DFT results

CoNiFe6 (Cmmm) (+2.25% shear strain between [010] and [100]) was studied in DFT-HSE06, where its magnetic moment equals 2.51 μB/atom.
Within TPSS, Bi2RuFeO6 (No. 12) is found to have a magnetic moment of 0.50 μB/atom.
Within rMGGAC, Pb2NiF6 (No. 164) is found to have a magnetic moment of 0.22 μB/atom.
CsScMnI6 (P312) (-3% biaxial strain in the (0001) plane) was studied in B1WC, where its magnetic moment equals 0.56 μB/atom.
Within WC, TiMoCo3Pt3 (No. 115) is found to have a magnetic moment of 0.35 μB/atom.
Within SCAN, Hf2Ir2Co2GaAl (P-4m2) is found to have a magnetic moment of 0.25 μB/atom.
NpCo2 (No. 166) was studied in DFT-r2SCAN (remark: doubtful: the cells may be in different spin or electronic states, so their differences needn't come from the stated change), where its magnetic moment equals 0.57 μB/atom.
Within PBE+U, Ba3B2Cr3O12 (No. 189) is found to have a magnetic moment of 0.30 μB/atom.
CoNi4Fe3 (I4/mmm) was studied in DFT-PBEsol (remark: doubtful), where its magnetic moment equals 1.49 μB/atom.
Within LDA+U, Mg3MnO4 (Pmmm) is found to have a magnetic moment of 0.00 μB/atom.
Within DFT-r2SCAN, Lu2Mn2O3Se2 (No. 139) (cell parameters taken from Lu2Fe2O3Se2) is found to have a magnetic moment of 1.09 μB/atom.
Within mBEEF, PdNi (No. 63) (ferromagnetically ordered) is found to have a magnetic moment of 0.56 μB/atom.
Within TASK, NpH2 (Fm-3m) (remark: not the ground state) is found to have a magnetic moment of 1.45 μB/atom.
CoPt2Cu3 (Pmmm) was studied in DFT-r2SCAN, where its magnetic moment equals 0.43 μB/atom.
FeZnPb2O6 (No. 146) was studied in DFT-r2SCAN, where its magnetic moment equals 0.41 μB/atom.
Within DFT-r2SCAN, Fe8Al2Si (No. 12) (AFM stacking of FM (010) layers) is found to have a magnetic moment of 0.00 μB/atom.
Within DFT-PBE, TiTaFe4 (No. 156) is found to have a magnetic moment of 0.00 μB/atom.
Within PBEsol+SOC, Ba3MnSb2O6 (No. 164) (P = 9 GPa) is found to have a magnetic moment of 0.36 μB/atom.
Within DFT-r2SCAN, Ta8NiC4S8 (R-3m) is found to have a magnetic moment of 0.08 μB/atom.
Within DFT-HSE06, Fe7Pd (No. 47) is found to have a magnetic moment of 2.58 μB/atom.
Mn3Se4 (No. 176) was studied in SCAN+rVV10, where its magnetic moment equals 1.52 μB/atom.
Within DFT-r2SCAN, CoGeO3 (R32) (spins alternating (10-10) planes) is found to have a magnetic moment of 0.00 μB/atom.
Within SCAN+rVV10, NbCu7 (No. 225) is found to have a magnetic moment of 0.24 μB/atom.
Within DFT-HSE06, CsUZrTe5 (No. 51) (shear strain of +0.75% between the [001] and [010] directions) (remark: doubtful) is found to have a magnetic moment of 0.23 μB/atom.